First-principles data

With rev-vdW-DF2, we obtain for atomic N adsorbed on bare cubic TaN(100), distorted (θ = 0.65 nm⁻²) (remark: the thin slab distorts; the surface is metastable, as it has a lower form; a bond of the surface opens) a shortest adsorbate–surface N–Ta distance of 1.73 Å.